| Formula | Space group | Case | Theory | Remark | Result |
|---|---|---|---|---|---|
| NTa | P-6m2, hexagonal | Br bound to the Ta vacancy, Br neighbouring 6 N and 7 Ta, vacancy creation included, Br from HBr precursor giving off H2, Ta removed to its elemental phase | r²SCAN | not checked against measurements | solution energy (without zero-point energy) 8.70 eV; solution energy (with zero-point energy) 8.71 eV |
| IrSi | Pnma, orthorhombic | interstitial osmium atom (Os_i) | optB86b-vdW on r2SCAN geometries | not checked against measurements | solution energy (against bulk Os) 2.63 eV |